Simulation summary

TaPd8Au2 (space group C2/m)
functional: r²SCAN
EFG asymmetry parameter η at the Ta site: 0.07
EFG tensor eigenvalue V_zz for Au: 1.70 ×10²¹ V/m²
EFG asymmetry parameter η at the Au site: 0.98

Sb2(SO4)3 (space group P21/c), Co on Sb's site, site 4e at 0.35 0.06 0.78, in the growth that favours it most
functional: r2SCAN with HSE06 band edges
remark: further charges may be stable
formation energy for E_F in the middle of the band gap: -0.06 eV

BaMnRhO6 (space group P312)
functional: r2SCAN + SOC
orbital contribution to the Mn magnetic moment with spins oriented along the c axis: -0.019 μB
orbital contribution to the Rh magnetic moment with spins oriented along the c axis: 0.009 μB
Mn orbital moment for magnetization along [1 −1 0]: -0.017 μB
Rh orbital moment for magnetization along [1 −1 0]: 0.015 μB

BeS (space group P63mc), holes
functional: r2SCAN + SOC
thermoelectric power at 900 K and a carrier density of 1e+18 cm⁻³: 732 μV/K
thermoelectric power at 900 K and a carrier density of 1e+19 cm⁻³: 534 μV/K
thermoelectric power at 900 K and a carrier density of 1e+20 cm⁻³: 339 μV/K
thermoelectric power at 900 K and a carrier density of 1e+21 cm⁻³: 158 μV/K

tau-boride Hf3Ni20B6
functional: r²SCAN
lowest plasmon energy: 20.14 eV

NaPtPb2 (space group Cmcm)
functional: r²SCAN
EFG tensor eigenvalue V_zz for Pt: 8.22 ×10²¹ V/m²
EFG asymmetry parameter η at the Pt site: 0.18

Ba3SrSn2 (space group Ibam, #72), mobile electrons
functional: r2SCAN + SOC
remark: The undoped crystal's own electrons and holes change the coefficient by 10 μV/K or more up to 10¹⁸ per cm³ at 300 K, up to 10¹⁹ at 600 K and up to 10²⁰ at 900 K, and the second set's often at heavier doping and lower temperature too. Those values, of which some even have their sign reversed, hang on the gap, and on giving electrons and holes the same relaxation time. r2SCAN usually makes a gap too narrow
thermoelectric power at 600 K and a carrier density of 1e+21 cm⁻³: -110 μV/K

DyTaO4 (space group C2/c)
functional: r²SCAN
hole polaron effective mass: 7.1 m₀

Pt3Au3Te8 (space group R-3m, #166)
functional: r2SCAN+rVV10
EFG tensor eigenvalue V_zz for Pt: -9.05 ×10²¹ V/m²
EFG asymmetry parameter η at the Pt site: 0.40

Ba4IrBr4 (space group C2/m, #12), Mössbauer signal from 193Ir nuclei
functional: r2SCAN+rVV10
nuclear quadrupole splitting of Ir: 3.95 mm/s
EFG tensor eigenvalue V_zz for Ir: 25.4 ×10²¹ V/m²
EFG asymmetry parameter η at the Ir site: 0.21

BaHf2O5 (space group C2/m), Nb on Hf's site, site 4i at 0.46 0 0.29
functional: r2SCAN with HSE06 band edges
emission bandwidth at 300 K for hole capture by a center of charge 0: 0.73 eV

TiGeO4 (space group Cmmm, #65), niobium replacing titanium, in the growth that favours it most
functional: r2SCAN with HSE06 band edges
remark: further charges may be stable
E_f(q = +1, E_F = E_VBM): -2.46 eV
E_f(q = 0, E_F = E_VBM): 0.28 eV